DFT results

C2H2BF3IN (P2_1/c, #14) was studied in r2SCAN+rVV10, where its N 2p PDOS per atom integrated over occupied states equals 3.6, its occupied N 2p band center relative to the valence band maximum equals -5.73 eV, its I 5p PDOS per atom integrated over occupied states equals 4.8, its occupied I 5p band center relative to the valence band maximum equals -1.06 eV, its F 2p PDOS per atom integrated over occupied states equals 5.5 and its occupied F 2p band center relative to the valence band maximum equals -4.92 eV. Within r2SCAN+U+rVV10, ordered VI0.5Cl2.5 (P1, #1) is found to have a V 3d PDOS per atom integrated over occupied states of 3.5, an occupied V 3d band center relative to the valence band maximum of -1.98 eV, an I 5p PDOS per atom integrated over occupied states of 5.2, an occupied I 5p band center relative to the valence band maximum of -1.19 eV, a Cl 3p PDOS per atom integrated over occupied states of 5.4 and an occupied Cl 3p band center relative to the valence band maximum of -2.83 eV. ErMnSn2 (Pbam) was studied in r2SCAN, where its Sn 5p PDOS per atom integrated over occupied states equals 3.0 and its occupied Sn 5p band center relative to the Fermi level equals -2.79 eV. PtAgB (platinum silver boride) (R-3m, #166) was studied in r2SCAN, where its Pt 5d PDOS per atom integrated over occupied states equals 8.8, its occupied Pt 5d band center relative to the Fermi level equals -4.72 eV, its Ag 4d PDOS per atom integrated over occupied states equals 9.9, its occupied Ag 4d band center relative to the Fermi level equals -4.79 eV, its B 2p PDOS per atom integrated over occupied states equals 2.4 and its occupied B 2p band center relative to the Fermi level equals -6.14 eV. CePtSn intermetallic (Pnma, #62) was studied in r2SCAN, where its Sn 5s PDOS per atom integrated over occupied states equals 1.3, its occupied Sn 5s band center relative to the Fermi level equals -7.64 eV, its Sn 5p PDOS per atom integrated over occupied states equals 2.8 and its occupied Sn 5p band center relative to the Fermi level equals -2.69 eV. Within r2SCAN, V2RhPt5 intermetallic (Pbam, #55) is found to have a V 3d PDOS per atom integrated over occupied states of 3.7, an occupied V 3d band center relative to the Fermi level of -2.23 eV, a Rh 4d PDOS per atom integrated over occupied states of 8.2, an occupied Rh 4d band center relative to the Fermi level of -3.06 eV, a Pt 5d PDOS per atom integrated over occupied states of 8.9 and an occupied Pt 5d band center relative to the Fermi level of -3.98 eV. Within r2SCAN+U, BaNp(PO4)2 (C2/c, #15) is found to have a Ba 5p PDOS per atom integrated over occupied states of 6.0, an occupied Ba 5p band center relative to the valence band maximum of -10.58 eV, a Np 6d PDOS per atom integrated over occupied states of 1.4, an occupied Np 6d band center relative to the valence band maximum of -4.17 eV, a Np 5f PDOS per atom integrated over occupied states of 3.6 and an occupied Np 5f band center relative to the valence band maximum of -0.66 eV. Ti6ZnBi intermetallic (P-6m2, #187) was studied in r2SCAN, where its Ti 3d PDOS per atom integrated over occupied states equals 3.0, its occupied Ti 3d band center relative to the Fermi level equals -1.30 eV, its Zn 3d PDOS per atom integrated over occupied states equals 9.9, its occupied Zn 3d band center relative to the Fermi level equals -6.94 eV, its Bi 6s PDOS per atom integrated over occupied states equals 1.6 and its occupied Bi 6s band center relative to the Fermi level equals -12.38 eV. Within r2SCAN, MgSnTeO6 (P-31c, #163) is found to have a Sn 5s PDOS per atom integrated over occupied states of 0.6, an occupied Sn 5s band center relative to the valence band maximum of -6.24 eV, a Sn 5p PDOS per atom integrated over occupied states of 0.9, an occupied Sn 5p band center relative to the valence band maximum of -3.80 eV, a Te 5s PDOS per atom integrated over occupied states of 0.7 and an occupied Te 5s band center relative to the valence band maximum of -9.28 eV. ScMg2Ag (F-43m) was studied in r2SCAN, where its Sc 3d PDOS per atom integrated over occupied states equals 2.3, its occupied Sc 3d band center relative to the Fermi level equals -1.13 eV, its Ag 4d PDOS per atom integrated over occupied states equals 9.8 and its occupied Ag 4d band center relative to the Fermi level equals -5.06 eV. C22H22Cl2CuN2O8S2 (P-1) was studied in r2SCAN+rVV10, where its C 2p PDOS per atom integrated over occupied states equals 2.9, its occupied C 2p band center relative to the valence band maximum equals -5.15 eV, its O 2p PDOS per atom integrated over occupied states equals 4.7, its occupied O 2p band center relative to the valence band maximum equals -3.67 eV, its S 3p PDOS per atom integrated over occupied states equals 3.9 and its occupied S 3p band center relative to the valence band maximum equals -3.52 eV. BiMgZnO4 (bismuth magnesium zinc oxide) (Imma, #74) was studied in r2SCAN, where its Bi 6s PDOS per atom integrated over occupied states equals 1.5, its occupied Bi 6s band center relative to the valence band maximum equals -9.44 eV, its Bi 6p PDOS per atom integrated over occupied states equals 1.2, its occupied Bi 6p band center relative to the valence band maximum equals -5.44 eV, its Zn 3d PDOS per atom integrated over occupied states equals 9.9 and its occupied Zn 3d band center relative to the valence band maximum equals -6.05 eV. TlCu4S3 (P4/mmm) was studied in r2SCAN, where its Tl 6s PDOS per atom integrated over occupied states equals 1.9, its occupied Tl 6s band center relative to the Fermi level equals -5.08 eV, its Tl 6p PDOS per atom integrated over occupied states equals 0.9, its Cu 3d PDOS per atom integrated over occupied states equals 9.7, its occupied Cu 3d band center relative to the Fermi level equals -2.42 eV and its S 3p PDOS per atom integrated over occupied states equals 4.9. SrCdMn2F8 (strontium cadmium manganese fluoride) (Cmmm, #65) was studied in r2SCAN+U, where its Cd 4d PDOS per atom integrated over occupied states equals 10, its occupied Cd 4d band center relative to the valence band maximum equals -7.01 eV, its Mn 3d PDOS per atom integrated over occupied states equals 5.1, its occupied Mn 3d band center relative to the valence band maximum equals -1.84 eV, its F 2p PDOS per atom integrated over occupied states equals 5.8 and its occupied F 2p band center relative to the valence band maximum equals -4.08 eV. Within r2SCAN, TaZn2Ga4 intermetallic (I4/mmm, #139) is found to have a Ga 4p PDOS per atom integrated over occupied states of 2.4 and an occupied Ga 4p band center relative to the Fermi level of -4.41 eV. Within r2SCAN, orthorhombic silver niobate (Pbcm, #57) is found to have an Ag 4d PDOS per atom integrated over occupied states of 9.9, an occupied Ag 4d band center relative to the valence band maximum of -1.28 eV, a Nb 4d PDOS per atom integrated over occupied states of 2.6, an occupied Nb 4d band center relative to the valence band maximum of -4.46 eV, an O 2p PDOS per atom integrated over occupied states of 4.9 and an occupied O 2p band center relative to the valence band maximum of -3.11 eV. Within r2SCAN+rVV10, K2CePd3S6 (Fmmm) is found to have a K 3p PDOS per atom integrated over occupied states of 6.0, an occupied K 3p band center relative to the valence band maximum of -13.32 eV, a Ce 5d PDOS per atom integrated over occupied states of 2.3, a Ce 4f PDOS per atom integrated over occupied states of 1.0, an occupied Ce 4f band center relative to the valence band maximum of -0.85 eV and a Pd 4d PDOS per atom integrated over occupied states of 8.8. Hg3AsS4Br (P6_3mc, #186) was studied in r2SCAN, where its Hg 5d PDOS per atom integrated over occupied states equals 9.9, its occupied Hg 5d band center relative to the valence band maximum equals -6.12 eV, its As 4s PDOS per atom integrated over occupied states equals 1.8, its occupied As 4s band center relative to the valence band maximum equals -10.13 eV, its As 4p PDOS per atom integrated over occupied states equals 2.7 and its S 3p PDOS per atom integrated over occupied states equals 4.7. Sc2CoRh5B2 (scandium cobalt rhodium boride) (P4/mbm, #127) was studied in r2SCAN, where its B 2p PDOS per atom integrated over occupied states equals 2.5 and its occupied B 2p band center relative to the Fermi level equals -4.44 eV. Sc2Pd2In intermetallic (Immm, #71) was studied in r2SCAN, where its Sc 3d PDOS per atom integrated over occupied states equals 1.7, its occupied Sc 3d band center relative to the Fermi level equals -2.14 eV, its Pd 4d PDOS per atom integrated over occupied states equals 9.3, its occupied Pd 4d band center relative to the Fermi level equals -3.68 eV, its In 5s PDOS per atom integrated over occupied states equals 1.2 and its occupied In 5s band center relative to the Fermi level equals -6.22 eV. K2RuO3(OH)2 (P212121) was studied in r2SCAN, where its H 1s PDOS per atom integrated over occupied states equals 0.3 and its occupied H 1s band center relative to the valence band maximum equals -6.11 eV. Within r2SCAN, Sr2AlPaO6 (P21/c) is found to have an O 2p PDOS per atom integrated over occupied states of 4.9 and an occupied O 2p band center relative to the valence band maximum of -1.78 eV. (ClO2)RhF5 (P21/c) was studied in r2SCAN+rVV10, where its F 2p PDOS per atom integrated over occupied states equals 5.5 and its occupied F 2p band center relative to the valence band maximum equals -3.79 eV. TiAl12 (Im-3) was studied in r2SCAN, where its Ti 3d PDOS per atom integrated over occupied states equals 3.2, its occupied Ti 3d band center relative to the Fermi level equals -1.62 eV, its Al 3p PDOS per atom integrated over occupied states equals 2.1 and its occupied Al 3p band center relative to the Fermi level equals -3.81 eV.